First-principles data

Compound & Space group & System & Theory & Remark & Result \\
\hline
MnAl & Pm-3m & - & DFT (PBEsol) & not the ground state & net spin moment 0.00 Bohr magnetons per atom \\
ZnNaHBr$_2$ & Pmmm & external pressure of 5 GPa & DFT (PBE) & - & average volume per atom 18.3 Å³ per atom \\
Zn$_4$MgO$_5$ & I-4 & -1% equibiaxial strain in (001) & rigid-ion Morse (force field) & - & strain energy 0.591 meV per atom; ⟨σ$_∥$⟩ (tension positive) -0.828 GPa \\
ZrHf$_3$O$_8$ & Pmm2 & - & r2SCAN+rVV10 & doubtful: the result may have an error that comes from the set-up or the analysis & electron effective mass 1.05 m_e \\